Simulation summary

α-cristobalite SiO2(101) with 4.9 single silanols per nm², F atom (bonded to Ta; F-Ta 1.87 Å; one of 4 alike) of intact adsorbed TaF5, coverage 0.61 per nm² by PBEsol ΔSCF on r2SCAN+rVV10 geometries (remark: not checked against measurements) => core-level F 1s binding-energy shift (relative to F bonded to Ta in gaseous TaF5, a mean over 5 such atoms) -1.54 eV
clean α-Al2O3(1-102), F atom (bonded to Al of the surface; accepting an H bond from O) of reacted HF (split into F (on Al) and H (on O)), surface coverage 0.82 nm⁻² by PBEsol ΔSCF on r2SCAN+rVV10 geometries (remark: not checked against measurements; other products may be lower) => core-level F 1s binding-energy shift (relative to F bonded to H in gaseous HF) -4.55 eV
NH2/H-terminated Si(100)-(2×1) (one of each per dimer, all NH2 on the same side of the dimer row), F atom (in C4F6; bonded to C; one of 6 alike) of reacted hexafluorobutadiene (turned into C4H4F6N2 (with H4N2 from the slab, on Si)), surface coverage 0.85 nm⁻² by r2SCAN ΔSCF on r2SCAN+rVV10 geometries (remark: not checked against measurements; other products may be lower) => core-level F 1s binding-energy shift (relative to F bonded to C in gaseous C4F6, a mean over 6 such atoms) -3.43 eV, initial-state part of the F 1s shift (relative to F bonded to C in gaseous C4F6, a mean over 6 such atoms) -1.75 eV, final-state (screening) part of the F 1s shift (relative to F bonded to C in gaseous C4F6, a mean over 6 such atoms) -1.68 eV
hydroxylated (010) surface of β-Ga2O3 with OH densities of 5.8 nm⁻² (terminal) and 5.8 nm⁻² (bridging), F atom (in F6Mo; bonded to Mo, and to Ga of the surface; accepting an H bond from O; one of 2 alike) of reacted MoF6 (split into F5MoO (with O from the slab, on Ga) and F (on Ga)), surface coverage 0.73 nm⁻² by r2SCAN ΔSCF on r2SCAN+rVV10 geometries (remark: not checked against measurements; other products may be lower) => core-level F 1s binding-energy shift (relative to F bonded to Mo in gaseous MoF6) -3.45 eV, initial-state part of the F 1s shift (relative to F bonded to Mo in gaseous MoF6) -2.58 eV, final-state (screening) part of the F 1s shift (relative to F bonded to Mo in gaseous MoF6) -0.87 eV
HZO [Pc, #7], (Al_Zr–F_O) defect complex, polar orthorhombic phase, Hf and Zr in alternate (001) planes, charge -2, on the O site with 2 Zr at 2.04 to 2.16 Å and 1 Hf at 2.13 Å, atom: F with 1 Al at 1.92 Å, 1 Hf at 2.40 Å and 1 Zr at 2.47 Å, part of the defect by r2SCAN ΔSCF (remark: such values missed their lab check, which had only other elements) => core-level F 1s binding-energy shift (relative to F on O's site at charge +1) -1.28 eV, initial-state part of the F 1s shift (relative to F on O's site at charge +1) -1.18 eV, final-state (screening) part of the F 1s shift (relative to F on O's site at charge +1) -0.10 eV
rutile GeO2 [P42/mnm], F on O's site next to Si on Ge's site, charge +1, atom: F with 2 Ge at 2.01 Å, 1 Si at 2.10 Å and 5 O at 2.42 to 2.58 Å, part of the defect by HSE06 ΔSCF on r2SCAN geometries (remark: such values missed their lab check, which had only other elements) => core-level F 1s binding-energy shift (relative to F on O's site at charge +1) -0.19 eV
gaseous difluorocarbene (CF2), F atom (bonded to C; one of 2 alike), gas phase, single molecule by all-electron r2SCAN ΔSCF on r2SCAN+rVV10 geometries => core-level F 1s binding-energy shift (relative to F bonded to H in gaseous HF) 1.17 eV
bare Si0.5Ge0.5(100), with buckled dimers (p(2×2)), F atom (in F5W; bonded to W; F-W 1.86 Å) of reacted WF6 (split into F5W (on Ge and Si) and F (on Si)), coverage 0.82 per nm² by HSE06 ΔSCF on r2SCAN+rVV10 geometries (remark: not checked against measurements; one random arrangement of the alloy; other products may be lower; less sure, as electrons probably drifted into a level that the hole pulls down) => core-level F 1s binding-energy shift (relative to F bonded to W in gaseous WF6) -4.01 eV